Cu2AuIn [P4/mmm, #123] by HSE06 => lowest q = 0 optical phonon frequency ν_opt (minus sign if imaginary) 59.19 1/cm
SrCaAu2Zn2 [C2/m] by r2SCAN => volume 23.4 Å³ per atom